| Compound | Symmetry | Method | Remark | Enthalpy of mixing ΔH_mix from the Pnma end members KCN and NaCN [meV/atom] |
|---|---|---|---|---|
| K3NaC4N4 | No. 6 | PBEsol | doubtful: the cell and its end members may not have kept one structure | 4.396 |